a-InGaZnO (In:Ga:Zn = 1:3:6), O atom (bonded to 1 In and 4 Zn; 3.61 Å from the defect) at interstitial H (charge +1; as a hydroxyl; nearest metals Ga at 2.4 Å, Ga at 2.5 Å, Zn at 2.6 Å, Zn at 2.7 Å and Ga at 2.9 Å) by LAK on r2SCAN geometries (remark: such values missed their lab check; a learned potential made the glass) → ¹⁷O quadrupolar coupling constant C_Q 1.33 MHz
a-InGaZnO (In:Ga:Zn = 1:3:2), O atom (bonded to 1 In, 1 Ga and 1 Zn; 3.08 Å from the defect) at interstitial H (charge -1; as a hydroxyl; nearest metals Zn at 2.4 Å, Zn at 2.4 Å, Zn at 2.4 Å, Ga at 2.6 Å and In at 2.7 Å) by LAK on r2SCAN geometries (remark: such values missed their lab check; a learned potential made the glass; metals trap two of the electrons, and in HSE06 such forms are almost never as stable as charge +1; includes a lasting rearrangement of the glass) → ¹⁷O quadrupolar coupling constant C_Q 4.11 MHz
a-GaZnO (Ga:Zn = 1:5), O atom (bonded to 4 Zn at 1.93 to 2.03 Å), defect-free, quenched sample 3 by HSE06 on r2SCAN geometries (remark: such values missed their lab check; a learned potential made the glass) → ¹⁷O quadrupolar coupling constant C_Q -2.02 MHz
a-GaZnO (Ga:Zn = 2:1), O atom (bonded to 3 Ga; 3.27 Å from the defect) at interstitial H (charge +1; as a hydroxyl; nearest metals Ga at 2.4 Å, Zn at 2.5 Å, Zn at 2.6 Å, Ga at 2.7 Å and Ga at 3.0 Å) by r2SCAN (remark: such values missed their lab check; a learned potential made the glass; includes a lasting rearrangement of the glass) → ¹⁷O quadrupolar coupling constant C_Q 5.60 MHz, electric-field-gradient (EFG) asymmetry η 0.07
a-InZnO (In:Zn = 1:3), O atom (bonded to 3 In and 1 Zn; 2.75 Å from the defect) at interstitial H (charge +1; as a hydroxyl; nearest metals Zn at 2.2 Å, Zn at 2.5 Å, In at 2.7 Å, In at 2.8 Å and Zn at 2.8 Å) by HSE06 on r2SCAN geometries (remark: such values missed their lab check; a learned potential made the glass) → ¹⁷O quadrupolar coupling constant C_Q 2.20 MHz
am-Ga2O3, O atom (of a hydroxyl; neighbours Ga at 1.89 Å (which has 5 O), Ga at 1.99 Å (4 O); H at 0.987 Å; 0.99 Å from the defect) at interstitial H (charge -1; as a hydroxyl; nearest metals Ga at 2.4 Å, Ga at 2.5 Å, Ga at 2.7 Å, Ga at 2.7 Å and Ga at 2.8 Å) by LAK on r2SCAN geometries (remark: such values missed their lab check; a learned potential made the glass; metals trap two of the electrons; the sign means little, as η is near 1) → ¹⁷O quadrupolar coupling constant C_Q -5.30 MHz, electric-field-gradient (EFG) asymmetry η 0.78
amorphous In-Ga oxide (In:Ga = 1:5), O atom (bonded to 3 Ga; to 1 In and 3 Ga without the defect; 3.42 Å from the defect) at an O vacancy with two H 4.2 and 7.2 Å away (charge +2; as one H on metal and a hydroxyl; the missing O was bonded to 3 Ga; the metals nearest to the vacant site are Ga at 1.9 Å, Ga at 2.2 Å, Ga at 2.3 Å, Ga at 3.0 Å and Ga at 3.0 Å) by HSE06 on r2SCAN geometries (remark: such values missed their lab check; a learned potential made the glass) → ¹⁷O quadrupolar coupling constant C_Q 5.09 MHz
a-GaZnO (Ga:Zn = 1:1), O atom (bonded to 2 Ga and 1 Zn; 2.67 Å from the defect) (the higher in coupling of 2 such) at an O vacancy (charge 0; the missing O was bonded to 3 Ga; nearest metals Ga at 1.6 Å, Ga at 1.7 Å, Ga at 2.4 Å, Zn at 3.0 Å and Zn at 3.4 Å) by HSE06 on r2SCAN geometries (remark: such values missed their lab check; a learned potential made the glass) → ¹⁷O quadrupolar coupling constant C_Q 6.94 MHz
a-GaZnO (Ga:Zn = 5:1), O atom (bonded to 2 Ga and 1 Zn at 1.85 to 1.95 Å), defect-free, quenched sample 8 by r2SCAN (remark: such values missed their lab check; a learned potential made the glass; the sign means little, as η is near 1) → ¹⁷O quadrupolar coupling constant C_Q -3.40 MHz, electric-field-gradient (EFG) asymmetry η 0.90
a-InZnO (In:Zn = 1:2), O atom (bonded to 1 In and 3 Zn; 2.25 Å from the defect) at interstitial H (charge +1; as a hydroxyl; nearest metals Zn at 2.5 Å, Zn at 2.6 Å, Zn at 2.6 Å, Zn at 2.7 Å and Zn at 2.9 Å) by r2SCAN (remark: such values missed their lab check; a learned potential made the glass; the sign means little, as η is near 1) → ¹⁷O quadrupolar coupling constant C_Q -2.19 MHz, electric-field-gradient (EFG) asymmetry η 1
a-InGaZnO (In:Ga:Zn = 10:1:1), O atom (bonded to 2 In and 1 Ga; 3.41 Å from the defect) at interstitial H (charge +1; as a hydroxyl; nearest metals In at 2.5 Å, In at 2.6 Å, In at 2.6 Å, In at 2.8 Å and In at 3.1 Å) by LAK on r2SCAN geometries (remark: such values missed their lab check; a learned potential made the glass; includes a lasting rearrangement of the glass) → ¹⁷O quadrupolar coupling constant C_Q 4.72 MHz
reduced-density amorphous InGaZnO4 (ρ = 5.24 g cm⁻³), O atom (bonded to 1 In and 2 Ga; 2.44 Å from the defect) at an O vacancy (charge +2; the missing O was bonded to 1 In, 1 Ga and 1 Zn; nearest metals Zn at 1.8 Å, In at 2.3 Å, Ga at 2.5 Å, Ga at 3.5 Å and In at 4.0 Å) by LAK on r2SCAN geometries (remark: such values missed their lab check; a learned potential made the glass; includes a lasting rearrangement of the glass) → ¹⁷O quadrupolar coupling constant C_Q 5.88 MHz
a-InGaZnO (In:Ga:Zn = 1:2:1), O atom (bonded to 1 In, 2 Ga and 1 Zn at 1.94 to 2.10 Å) (the higher in coupling of 2 such), defect-free, quenched sample 8 by HSE06 on r2SCAN geometries (remark: such values missed their lab check; a learned potential made the glass; the sign means little, as η is near 1) → ¹⁷O quadrupolar coupling constant C_Q -2.04 MHz
a-InGaZnO (In:Ga:Zn = 1:1:2), O atom (bonded to 1 Ga and 3 Zn at 1.94 to 2.13 Å), defect-free, quenched sample 8 by HSE06 on r2SCAN geometries (remark: such values missed their lab check; a learned potential made the glass) → ¹⁷O quadrupolar coupling constant C_Q -3.02 MHz
a-InZnO (In:Zn = 2:1), O atom (bonded to 3 In and 1 Zn; 2.75 Å from the defect) at an O vacancy holding one H (charge +1; as H on metal; the missing O was bonded to 3 In and 1 Zn; nearest metals In at 2.1 Å, Zn at 2.4 Å, In at 2.6 Å, In at 2.7 Å and In at 3.0 Å) by HSE06 on r2SCAN geometries (remark: such values missed their lab check; a learned potential made the glass; includes a lasting rearrangement of the glass) → ¹⁷O quadrupolar coupling constant C_Q -0.59 MHz
a-GaZnO (Ga:Zn = 1:2), O atom (bonded to 1 Ga and 2 Zn at 1.83 to 2.06 Å), defect-free, quenched sample 5 by HSE06 on r2SCAN geometries (remark: such values missed their lab check; a learned potential made the glass) → ¹⁷O quadrupolar coupling constant C_Q 4.27 MHz
a-InGaO (In:Ga = 3:1), O atom (bonded to 2 In and 1 Ga; 3.66 Å from the defect) at interstitial H (charge -1; as a hydroxyl; nearest metals Ga at 2.3 Å, In at 2.7 Å, In at 2.8 Å, In at 2.9 Å and In at 3.1 Å) by LAK on r2SCAN geometries (remark: such values missed their lab check; a learned potential made the glass; metals trap two of the electrons, and in HSE06 such forms are almost never as stable as charge +1; includes a lasting rearrangement of the glass) → ¹⁷O quadrupolar coupling constant C_Q 4.99 MHz
a-InGaZnO (In:Ga:Zn = 1:4:1), O atom (bonded to 1 In and 2 Ga at 1.83 to 2.44 Å), defect-free, quenched sample 4 by r2SCAN (remark: such values missed their lab check; a learned potential made the glass) → ¹⁷O quadrupolar coupling constant C_Q 5.86 MHz, electric-field-gradient (EFG) asymmetry η 0.34
a-InGaO (In:Ga = 2:1), O atom (bonded to 3 In and 1 Ga; 3.15 Å from the defect) at an O vacancy (charge +2; the missing O was bonded to 2 In and 2 Ga; nearest metals In at 2.1 Å, Ga at 2.2 Å, In at 2.2 Å, Ga at 2.5 Å and Ga at 3.7 Å) by r2SCAN (remark: such values missed their lab check; a learned potential made the glass) → ¹⁷O quadrupolar coupling constant C_Q 1.97 MHz, electric-field-gradient (EFG) asymmetry η 0.45
a-InGaZnO (In:Ga:Zn = 2:1:2), O atom (bonded to 1 In, 1 Ga and 2 Zn; 3.06 Å from the defect) at an O vacancy (charge 0; the missing O was bonded to 2 In and 1 Ga; nearest metals In at 1.5 Å, In at 2.0 Å, Ga at 2.1 Å, Ga at 3.2 Å and Zn at 3.4 Å) by LAK on r2SCAN geometries (remark: such values missed their lab check; a learned potential made the glass) → ¹⁷O quadrupolar coupling constant C_Q 2.78 MHz
amorphous In-Ga-Zn oxide (In:Ga:Zn = 2:3:1), O atom (bonded to 1 In and 2 Ga; 2.82 Å from the defect) at an O vacancy with one H 3.4 Å away (charge -1; as H on metal; the missing O was bonded to 2 In, 1 Ga and 1 Zn; the metals nearest to the vacant site are In at 1.5 Å, In at 1.8 Å, In at 2.6 Å, In at 2.8 Å and Ga at 3.4 Å) by LAK on r2SCAN geometries (remark: such values missed their lab check; a learned potential made the glass; metals trap two of the electrons, and in HSE06 such forms are almost never as stable as charge +1) → ¹⁷O quadrupolar coupling constant C_Q 4.45 MHz
a-InGaZnO (In:Ga:Zn = 4:2:3), O atom (bonded to 1 In, 2 Ga and 1 Zn; 3.40 Å from the defect) at an O vacancy holding one H (charge -1; as H on metal; the missing O was bonded to 2 In and 1 Ga; nearest metals In at 1.8 Å, In at 1.8 Å, Ga at 2.1 Å, In at 3.1 Å and Ga at 3.2 Å) by LAK on r2SCAN geometries (remark: such values missed their lab check; a learned potential made the glass; it may ionize in a larger cell; metals trap two of the electrons, and in HSE06 such forms are almost never as stable as charge +1) → ¹⁷O quadrupolar coupling constant C_Q 2.01 MHz
a-InZnO (In:Zn = 1:5), O atom (bonded to 3 In and 1 Zn; 3.00 Å from the defect) at interstitial H (charge -1; as H on metal; nearest metals Zn at 1.7 Å, Zn at 1.7 Å, Zn at 2.1 Å, Zn at 2.6 Å and In at 3.1 Å) by r2SCAN (remark: such values missed their lab check; a learned potential made the glass; usually not the lowest form at this charge; the sign means little, as η is near 1) → ¹⁷O quadrupolar coupling constant C_Q -1.78 MHz, electric-field-gradient (EFG) asymmetry η 0.99
a-InZnO (In:Zn = 5:1), O atom (bonded to 3 In; to 4 In without the defect; 2.21 Å from the defect) at an O vacancy (charge +2; the missing O was bonded to 4 In; nearest metals In at 2.3 Å, In at 2.7 Å, In at 2.7 Å, In at 2.9 Å and In at 3.5 Å) by LAK on r2SCAN geometries (remark: such values missed their lab check; a learned potential made the glass; includes a lasting rearrangement of the glass) → ¹⁷O quadrupolar coupling constant C_Q 3.89 MHz
amorphous In-Ga oxide (In:Ga = 1:1), O atom (bonded to 1 In and 3 Ga at 1.93 to 2.25 Å), defect-free, quenched sample 6 by r2SCAN (remark: such values missed their lab check; a learned potential made the glass) → ¹⁷O quadrupolar coupling constant C_Q -2.99 MHz, electric-field-gradient (EFG) asymmetry η 0.13
a-InGaZnO (In:Ga:Zn = 3:1:1), O atom (bonded to 3 In at 2.09 to 2.19 Å), defect-free, quenched sample 6 by r2SCAN (remark: such values missed their lab check; a learned potential made the glass) → ¹⁷O quadrupolar coupling constant C_Q 4.19 MHz, electric-field-gradient (EFG) asymmetry η 0.51
a-InGaZnO (In:Ga:Zn = 3:2:1), O atom (bonded to 1 In, 1 Ga and 1 Zn; 3.00 Å from the defect) at interstitial H (charge -1; as a hydroxyl; nearest metals Ga at 2.5 Å, Ga at 2.6 Å, Ga at 2.6 Å, In at 2.8 Å and In at 2.8 Å) by r2SCAN (remark: such values missed their lab check; a learned potential made the glass; it may ionize in a larger cell; metals trap two of the electrons, and in HSE06 such forms are almost never as stable as charge +1; includes a lasting rearrangement of the glass) → ¹⁷O quadrupolar coupling constant C_Q 6.50 MHz, electric-field-gradient (EFG) asymmetry η 0.61
a-InZnO (In:Zn = 1:1), O atom (bonded to 3 In and 2 Zn; 3.30 Å from the defect) at an O vacancy holding two H (charge +2; as one H on metal and a hydroxyl; the missing O was bonded to 3 In; nearest metals In at 1.9 Å, In at 2.3 Å, In at 2.7 Å, Zn at 3.3 Å and Zn at 3.4 Å) by LAK on r2SCAN geometries (remark: such values missed their lab check; a learned potential made the glass; includes a lasting rearrangement of the glass; the sign means little, as η is near 1) → ¹⁷O quadrupolar coupling constant C_Q -0.75 MHz
a-InGaZnO (In:Ga:Zn = 5:1:6), O atom (bonded to 1 In, 1 Ga and 1 Zn; 2.95 Å from the defect) at an O vacancy (charge 0; the missing O was bonded to 2 In and 2 Zn; nearest metals In at 1.8 Å, In at 1.9 Å, Zn at 2.0 Å, Zn at 2.6 Å and Ga at 3.7 Å) by HSE06 on r2SCAN geometries (remark: such values missed their lab check; a learned potential made the glass) → ¹⁷O quadrupolar coupling constant C_Q 4.69 MHz
amorphous In-Ga-Zn oxide (In:Ga:Zn = 4:1:1), O atom (bonded to 2 In and 1 Ga at 1.82 to 2.14 Å), defect-free, quenched sample 5 by HSE06 on r2SCAN geometries (remark: such values missed their lab check; a learned potential made the glass; the sign means little, as η is near 1) → ¹⁷O quadrupolar coupling constant C_Q 4.86 MHz
amorphous In-Ga oxide (In:Ga = 1:2), O atom (bonded to 1 In and 2 Ga at 1.83 to 2.08 Å), defect-free, quenched sample 6 by r2SCAN (remark: such values missed their lab check; a learned potential made the glass) → ¹⁷O quadrupolar coupling constant C_Q 5.75 MHz, electric-field-gradient (EFG) asymmetry η 0.49
am-In2O3, O atom (bonded to 3 In; 3.95 Å from the defect) at an O vacancy (charge +2; the missing O was bonded to 4 In; nearest metals In at 2.4 Å, In at 2.4 Å, In at 2.4 Å, In at 2.5 Å and In at 3.1 Å) by HSE06 on r2SCAN geometries (remark: such values missed their lab check; a learned potential made the glass) → ¹⁷O quadrupolar coupling constant C_Q 4.71 MHz